First-principles data

1. AlGa₂Ni₂ (P3̄m1, #164), -1% biaxial strain in the (0001) plane: PET-OMAD-S (machine-learned potential) min. optical phonon freq. at Γ (imag. as negative) 150.2 cm-1
2. Ag₂CsCl₂I (P2₁/m, #11): DFT (r2SCAN) average of the 7 shortest interatomic distances from the Ag site 2.829 Å